| crystal | case | theory | strain-induced change in total energy [meV atom⁻¹] | axial stress under uniaxial loading (tensile positive) [GPa] |
|---|---|---|---|---|
| orthorhombic magnesium germanium nitride | uniaxially strained by +1.5% along [001], zero transverse strain | SevenNet-l3i5 (machine-learned potential) | 2.239 | 3.941 |